DFT results

| Formula | Symmetry | Case | Functional | Result |
|---|---|---|---|---|
| monoclinic Ba$_{2}$ZnAsSb | P2$_{1}$/m | - | DFT-r2SCAN | volume 35 A^3/atom |
| monoclinic Cs$_{4}$PdPtTe$_{4}$ | C2/m | - | DFT-PBEsol | directionally averaged hole effective mass (harmonic mean) 1.022 m_0; Γ-point frequency of the computational cell's topmost phonon branch 199.2 1/cm; E$_{mix}$ (ref. Cs$_{2}$PdTe$_{2}$ and Cs$_{2}$PtTe$_{2}$, both Immm) 1.693 meV/atom |
| In2Te | C2/m | (001) surface, 12.6 Å film | optB88-vdW | mean density of states in a window of roughly ±0.2 eV centred on E$_{F}$ 0.246 states/eV per atom |
| trigonal Hf$_{4}$SSe$_{6}$Te | P3m1 | neutral Se vacancy defect (VSe) (site 5 of 6), supercell size: 36 atoms | optB88-vdW | mean density of states in a window of roughly ±0.4 eV centred on E$_{F}$ 0.345 states/eV per atom |